Calculated properties

free-standing ZrO₂ slab (parent phase: polar orthorhombic Pca21, orientation: (001), cation layers: 2), c-axis polarization, 2 H₂O added to each side of the slab, in-plane cell area 27 Å²
functional: r2SCAN on r2SCAN+rVV10 geometries
remark: not checked against measurements
parent-crystal ΔE vs. bulk monoclinic (P21/c): 50.0 meV per cation